Calculated properties

N on O's site in amorphous In-Ga-Zn oxide (In:Ga:Zn = 1:3:2), at an O site originally bonded to Ga at 1.85 Å, In at 2.09 Å, In at 2.09 Å / HISS (remark: a learned potential made the glass; not checked against measurements, and a related check on crystals missed; one site in one model) / reaction energy of filling the O vacancy (negative if favourable) (from ½N2, charge 0 when empty and -1 when filled, Fermi level at the conduction band minimum): -0.02 eV / reaction energy of filling the O vacancy (negative if favourable) (from ½N2, charge +2 when empty and -1 when filled, Fermi level at the conduction band minimum): -0.76 eV
fluorine incorporated in place of oxygen in the amorphous Ga<sub>2</sub>O<sub>3</sub> network, at an O site with original Ga–O bond lengths of 1.82, 1.84 and 1.89 Å / HISS (remark: a learned potential made the glass; not checked against measurements; one site in one model) / reaction energy of filling the O vacancy (negative if favourable) (from ½F2, charge 0 when empty and +1 when filled, Fermi level at the conduction band minimum): -3.50 eV / reaction energy of filling the O vacancy (negative if favourable) (from ½F2, charge +2 when empty and +1 when filled, Fermi level at the conduction band minimum): -5.40 eV
substitutional F at the O site in a-InGaZnO with In:Ga:Zn = 3:2:1, O site, d(O–Ga) = 1.98, 2.11 Å and d(O–In) = 2.12, 2.19 Å in the pristine structure / HSE06 (relaxed in HSE06) (remark: a learned potential made the glass; not checked against measurements; one site in one model) / reaction energy of filling the O vacancy (negative if favourable) (from ½F2, charge 0 when empty and +1 when filled, Fermi level at the conduction band minimum): -4.20 eV
substitutional N on the O site in amorphous In-Zn-O (In:Zn = 1:1), on O site, pre-defect bond distances 1.93 Å to Zn and 2.11/2.13/2.62 Å to In / HSE06 (relaxed in HSE06) (remark: a learned potential made the glass; not checked against measurements, and a related check on crystals missed; one site in one model) / reaction energy of filling the O vacancy (negative if favourable) (from ½N2, charge 0 when empty and -1 when filled, Fermi level at the conduction band minimum): 0.84 eV / reaction energy of filling the O vacancy (negative if favourable) (from ½N2, charge +2 when empty and -1 when filled, Fermi level at the conduction band minimum): 0.84 eV
substitutional F at the O site in a-InGaZnO with In:Ga:Zn = 2:1:2, in place of an O atom that had two Ga neighbors at 1.78 and 1.91 Å and one In neighbor at 2.15 Å / r2SCAN (remark: a learned potential made the glass; not checked against measurements; one site in one model) / reaction energy of filling the O vacancy (negative if favourable) (from ½F2, charge 0 when empty and +1 when filled, Fermi level at the conduction band minimum): -4.83 eV / reaction energy of filling the O vacancy (negative if favourable) (from ½F2, charge +2 when empty and +1 when filled, Fermi level at the conduction band minimum): -3.98 eV
substitutional F on the O site in amorphous In-Ga-O (In:Ga = 1:2), O site, d(O–Ga) = 1.90, 1.90, 1.97 Å and d(O–In) = 2.54 Å in the defect-free cell / HISS (remark: a learned potential made the glass; not checked against measurements; one site in one model) / reaction energy of filling the O vacancy (negative if favourable) (from ½F2, charge 0 when empty and +1 when filled, Fermi level at the conduction band minimum): -4.60 eV / reaction energy of filling the O vacancy (negative if favourable) (from ½F2, charge +2 when empty and +1 when filled, Fermi level at the conduction band minimum): -5.40 eV
substitutional Cl at the O site in a-InGaZnO with In:Ga:Zn = 1:2:1, in place of an O atom that had two Ga neighbors at 1.84 and 1.87 Å and one Zn neighbor at 2.33 Å / DD-PBE0 (remark: a learned potential made the glass; not checked against measurements; one site in one model) / reaction energy of filling the O vacancy (negative if favourable) (from ½Cl2, charge 0 when empty and +1 when filled, Fermi level at the conduction band minimum): -1.84 eV / reaction energy of filling the O vacancy (negative if favourable) (from ½Cl2, charge +2 when empty and +1 when filled, Fermi level at the conduction band minimum): -2.86 eV
substitutional N at the O site in a-InGaZnO with In:Ga:Zn = 2:1:1, on O site, pre-defect bond distances 1.97 Å to Zn and 2.16/2.18/2.26 Å to In / HSE06 (relaxed in HSE06) (remark: a learned potential made the glass; not checked against measurements, and a related check on crystals missed; one site in one model) / reaction energy of filling the O vacancy (negative if favourable) (from ½N2, charge 0 when empty and -1 when filled, Fermi level at the conduction band minimum): 0.44 eV / reaction energy of filling the O vacancy (negative if favourable) (from ½N2, charge +2 when empty and -1 when filled, Fermi level at the conduction band minimum): 0.62 eV
N on O's site in amorphous InGaZnO4 of low density (5.53 g/cm³), at an O site originally bonded to Ga at 1.83 Å, Zn at 1.98 Å, In at 2.16 Å, Zn at 2.49 Å / DD-PBE0 (remark: a learned potential made the glass; not checked against measurements, and a related check on crystals missed; one site in one model) / reaction energy of filling the O vacancy (negative if favourable) (from ½N2, charge 0 when empty and -1 when filled, Fermi level at the conduction band minimum): -0.50 eV / reaction energy of filling the O vacancy (negative if favourable) (from ½N2, charge +2 when empty and -1 when filled, Fermi level at the conduction band minimum): -2.37 eV
substitutional N on the O site in amorphous Ga-Zn-O (Ga:Zn = 2:1), O site, d(O–Ga) = 1.85, 2.03 Å and d(O–Zn) = 2.12, 2.15 Å in the pristine structure / HSE06 (relaxed in HSE06) (remark: a learned potential made the glass; not checked against measurements, and a related check on crystals missed; one site in one model) / reaction energy of filling the O vacancy (negative if favourable) (from ½N2, charge 0 when empty and -1 when filled, Fermi level at the conduction band minimum): -0.51 eV / reaction energy of filling the O vacancy (negative if favourable) (from ½N2, charge +2 when empty and -1 when filled, Fermi level at the conduction band minimum): -1.24 eV
substitutional F on the O site in amorphous Ga-Zn-O (Ga:Zn = 1:5), in place of an O atom that had two Zn neighbors at 1.88 and 1.90 Å and one Ga neighbor at 1.98 Å / HSE06 (relaxed in HSE06) (remark: a learned potential made the glass; not checked against measurements; one site in one model) / reaction energy of filling the O vacancy (negative if favourable) (from ½F2, charge 0 when empty and +1 when filled, Fermi level at the conduction band minimum): -3.99 eV / reaction energy of filling the O vacancy (negative if favourable) (from ½F2, charge +2 when empty and +1 when filled, Fermi level at the conduction band minimum): -4.72 eV
N on O's site in amorphous In-Zn oxide (In:Zn = 2:1), at an O site originally bonded to Zn at 1.87 Å, In at 2.04 Å, Zn at 2.05 Å / DD-PBE0 (remark: a learned potential made the glass; not checked against measurements, and a related check on crystals missed; one site in one model) / reaction energy of filling the O vacancy (negative if favourable) (from ½N2, charge 0 when empty and -1 when filled, Fermi level at the conduction band minimum): 1.60 eV / reaction energy of filling the O vacancy (negative if favourable) (from ½N2, charge +2 when empty and -1 when filled, Fermi level at the conduction band minimum): 0.16 eV
substitutional Cl on the O site in amorphous In-Zn-O (In:Zn = 5:1), at an O site originally bonded to Zn at 2.04 Å, In at 2.27 Å, In at 2.32 Å, In at 2.43 Å, In at 2.53 Å / HSE06 (remark: a learned potential made the glass; not checked against measurements; one site in one model) / reaction energy of filling the O vacancy (negative if favourable) (from ½Cl2, charge +2 when empty and +1 when filled, Fermi level at the conduction band minimum): -1.38 eV
N on O's site in amorphous In-Ga oxide (In:Ga = 3:1), at an O site originally bonded to Ga at 1.84 Å, Ga at 1.98 Å, In at 2.24 Å, In at 2.43 Å / HISS (remark: a learned potential made the glass; not checked against measurements, and a related check on crystals missed; one site in one model) / reaction energy of filling the O vacancy (negative if favourable) (from ½N2, charge 0 when empty and -1 when filled, Fermi level at the conduction band minimum): -0.62 eV / reaction energy of filling the O vacancy (negative if favourable) (from ½N2, charge +2 when empty and -1 when filled, Fermi level at the conduction band minimum): -0.19 eV
substitutional N at the O site in a-InGaZnO with In:Ga:Zn = 4:1:1, at an O position whose bonds to In were 2.12, 2.15, 2.17 and 2.20 Å long before the defect was created / HSE06 (relaxed in HSE06) (remark: a learned potential made the glass; not checked against measurements, and a related check on crystals missed; one site in one model) / reaction energy of filling the O vacancy (negative if favourable) (from ½N2, charge 0 when empty and -1 when filled, Fermi level at the conduction band minimum): 0.58 eV / reaction energy of filling the O vacancy (negative if favourable) (from ½N2, charge +2 when empty and -1 when filled, Fermi level at the conduction band minimum): 1.69 eV
N on O's site in amorphous In-Ga-Zn oxide (In:Ga:Zn = 10:1:1), at an O site originally bonded to In at 2.09 Å, In at 2.15 Å, In at 2.26 Å, In at 2.42 Å / DD-PBE0 (remark: a learned potential made the glass; not checked against measurements, and a related check on crystals missed; one site in one model) / reaction energy of filling the O vacancy (negative if favourable) (from ½N2, charge 0 when empty and -1 when filled, Fermi level at the conduction band minimum): 0.63 eV / reaction energy of filling the O vacancy (negative if favourable) (from ½N2, charge +2 when empty and -1 when filled, Fermi level at the conduction band minimum): 0.25 eV
substitutional F at the O site in a-InGaZnO with In:Ga:Zn = 2:3:1, O site, d(O–Ga) = 1.86, 2.06 Å and d(O–In) = 2.20, 2.23 Å in the pristine structure / HISS (remark: a learned potential made the glass; not checked against measurements; one site in one model) / reaction energy of filling the O vacancy (negative if favourable) (from ½F2, charge 0 when empty and +1 when filled, Fermi level at the conduction band minimum): -4.23 eV / reaction energy of filling the O vacancy (negative if favourable) (from ½F2, charge +2 when empty and +1 when filled, Fermi level at the conduction band minimum): -5.59 eV
substitutional N at the O site in a-InGaZnO with In:Ga:Zn = 1:1:2, oxygen position formerly bound to two zinc atoms at 1.94 and 2.00 Å, indium at 2.12 Å and gallium at 2.14 Å / HSE06 (remark: a learned potential made the glass; not checked against measurements, and a related check on crystals missed; one site in one model) / reaction energy of filling the O vacancy (negative if favourable) (from ½N2, charge 0 when empty and -1 when filled, Fermi level at the conduction band minimum): 0.00 eV / reaction energy of filling the O vacancy (negative if favourable) (from ½N2, charge +2 when empty and -1 when filled, Fermi level at the conduction band minimum): -1.17 eV
F on O's site in amorphous In-Ga-Zn oxide (In:Ga:Zn = 2:1:3), at an O site originally bonded to Zn at 1.85 Å, Zn at 2.10 Å, In at 2.15 Å / DD-PBE0 (remark: a learned potential made the glass; not checked against measurements; one site in one model) / reaction energy of filling the O vacancy (negative if favourable) (from ½F2, charge 0 when empty and +1 when filled, Fermi level at the conduction band minimum): -4.15 eV / reaction energy of filling the O vacancy (negative if favourable) (from ½F2, charge +2 when empty and +1 when filled, Fermi level at the conduction band minimum): -4.67 eV
substitutional F on the O site in amorphous In-Ga-O (In:Ga = 1:5), in place of an O atom that had two Ga neighbors at 1.83 and 1.85 Å and one In neighbor at 2.13 Å / HSE06 (remark: a learned potential made the glass; not checked against measurements; one site in one model) / reaction energy of filling the O vacancy (negative if favourable) (from ½F2, charge 0 when empty and +1 when filled, Fermi level at the conduction band minimum): -3.77 eV / reaction energy of filling the O vacancy (negative if favourable) (from ½F2, charge +2 when empty and +1 when filled, Fermi level at the conduction band minimum): -5.95 eV
substitutional F at the O site in a-InGaZnO with In:Ga:Zn = 5:1:6, O site with Zn–O bonds of 2.02 and 2.24 Å and In–O bonds of 2.14 and 2.36 Å before substitution / r2SCAN (remark: a learned potential made the glass; not checked against measurements; one site in one model) / reaction energy of filling the O vacancy (negative if favourable) (from ½F2, charge 0 when empty and +1 when filled, Fermi level at the conduction band minimum): -4.83 eV / reaction energy of filling the O vacancy (negative if favourable) (from ½F2, charge +2 when empty and +1 when filled, Fermi level at the conduction band minimum): -4.18 eV
substitutional F on the O site in amorphous In-Zn-O (In:Zn = 1:3), mean across sites / HISS (remark: a learned potential made the glass; not checked against measurements; the sites that gave a value needn't be typical) / reaction energy of filling the O vacancy (negative if favourable) (from ½F2, charge 0 when empty and +1 when filled, Fermi level at the conduction band minimum): -4.74 eV / reaction energy of filling the O vacancy (negative if favourable) (from ½F2, charge +2 when empty and +1 when filled, Fermi level at the conduction band minimum): -4.91 eV
substitutional F on the O site in amorphous In-Zn-O (In:Zn = 1:5), O site, d(O–Zn) = 1.96, 1.98, 2.00 Å and d(O–In) = 2.23 Å in the defect-free cell / HISS (remark: a learned potential made the glass; not checked against measurements; one site in one model) / reaction energy of filling the O vacancy (negative if favourable) (from ½F2, charge 0 when empty and +1 when filled, Fermi level at the conduction band minimum): -4.65 eV / reaction energy of filling the O vacancy (negative if favourable) (from ½F2, charge +2 when empty and +1 when filled, Fermi level at the conduction band minimum): -5.37 eV
substitutional F at the O site in a-InGaZnO with In:Ga:Zn = 1:1:4, in place of an O atom that had two Ga neighbors at 1.85 and 1.85 Å and one Zn neighbor at 1.92 Å / r2SCAN (remark: a learned potential made the glass; not checked against measurements; one site in one model) / reaction energy of filling the O vacancy (negative if favourable) (from ½F2, charge 0 when empty and +1 when filled, Fermi level at the conduction band minimum): -4.72 eV / reaction energy of filling the O vacancy (negative if favourable) (from ½F2, charge +2 when empty and +1 when filled, Fermi level at the conduction band minimum): -4.63 eV